Relaxed structures from a DFT study of the reaction Rh(CH2CHCH2)(CO)2* → Rh(CH2CHCH)(CO)2* + H* on Al/Rh-terminated RhAl(110) precovered with 4.0 C2H5 per nm²

They can include metastable forms and reference structures, such as a clean host or a free molecule. Learned potentials proposed many of the starting structures, and made any amorphous part.

A slab (Al32C8H20Rh32), relaxed in rev-vdW-DF2 with the first 32 atoms held:
92
Lattice="10.3569 0 0 -3.4523 9.7646 0 0 0 25" pbc="T T F"
Rh 0.863 1.221 6
Al 3.452 1.221 6
Rh 6.042 1.221 6
Al 8.631 1.221 6
Al 0 3.662 6
Rh 2.589 3.662 6
Al 5.178 3.662 6
Rh 7.768 3.662 6
Rh -0.863 6.103 6
Al 1.726 6.103 6
Rh 4.315 6.103 6
Al 6.905 6.103 6
Al -1.726 8.544 6
Rh 0.863 8.544 6
Al 3.452 8.544 6
Rh 6.042 8.544 6
Al 0 0 8.114
Rh 2.589 0 8.114
Al 5.178 0 8.114
Rh 7.768 0 8.114
Rh -0.863 2.441 8.114
Al 1.726 2.441 8.114
Rh 4.315 2.441 8.114
Al 6.905 2.441 8.114
Al -1.726 4.882 8.114
Rh 0.863 4.882 8.114
Al 3.452 4.882 8.114
Rh 6.042 4.882 8.114
Rh -2.589 7.324 8.114
Al 0 7.324 8.114
Rh 2.589 7.324 8.114
Al 5.179 7.324 8.114
Rh 0.861 1.228 10.191
Rh 6.02 1.235 10.19
Rh 2.603 3.65 10.195
Rh 7.777 3.654 10.183
Rh -0.841 6.084 10.194
Rh 4.311 6.102 10.175
Al 6.901 6.097 10.245
Rh 6.046 8.538 10.187
Rh 0.845 8.564 10.178
Al 3.452 8.55 10.234
Al 3.447 1.22 10.309
Al 8.63 1.223 10.263
Al 0.009 3.662 10.298
Al 5.18 3.667 10.263
Al 1.734 6.108 10.254
Al -1.731 8.54 10.257
Rh 6.04 4.888 12.25
Rh 2.592 7.363 12.231
Rh 4.304 9.758 12.243
Rh 7.761 7.3 12.254
Al 5.16 0.008 12.399
Al 10.33 0.015 12.373
Rh -0.851 2.437 12.386
Al 1.732 2.426 12.364
Al 6.925 2.444 12.383
Rh 4.347 2.474 12.41
Al 3.436 4.892 12.393
Al 8.628 4.876 12.379
Rh 0.896 4.952 12.367
Al 0.018 7.344 12.363
Al 5.163 7.315 12.418
Rh -0.941 9.703 12.393
C 1.638 4.763 14.44
C 9.026 2.818 14.505
C -0.887 9.272 14.55
C 4.472 2.569 14.593
H 2.732 4.704 14.609
H 7.955 3.01 14.693
H -2.133 7.457 14.704
H -0.825 3.761 14.763
H 1.264 3.778 14.766
H 0.078 8.806 14.805
H 3.429 2.453 14.924
H 4.79 3.585 14.869
H 2.59 0.52 14.979
H 6.42 1.651 15.046
H 5.07 0.513 15.097
H 1.547 6.839 15.11
H -2.986 8.956 15.117
H 8.988 0.757 15.231
C -2.011 8.453 15.18
H 0.23 1.524 15.325
C 5.355 1.556 15.312
H 0.008 5.968 15.287
C 9.506 1.707 15.432
C 1.102 5.862 15.358
H -1.808 8.265 16.253
H 5.28 1.687 16.408
H 1.345 5.636 16.414
H 9.321 1.976 16.49
